r2SCAN gives cubic terbium iridium germanide Tb4Ir7Ge6 (No. 229) a bulk modulus of 172 GPa.
r2SCAN gives Ca2GaPbN (P21/m) a bulk modulus of 55 GPa.